{"compound": "NaO₄Re", "space_group": "I4₁/a", "system": "in the NaO₄I lattice", "method": "DFT-r2SCAN", "computed smallest direct gap [eV]": 3.941}
{"compound": "B1 CaSe", "system": "at p = 1 GPa", "method": "MS2", "V/N [Å³/atom]": 25.7}
{"compound": "cubic Rb₂S", "method": "DFT-PBEsol", "remark": "without LO-TO splitting", "highest phonon wavenumber at q = 0 (without LO–TO splitting) [cm^-1]": 146}
{"compound": "BaAlGeH", "space_group": "P3m1", "system": "-1.6% uniaxial strain along [0001]", "method": "PBE0@PBE", "computed smallest direct gap [eV]": 2.096}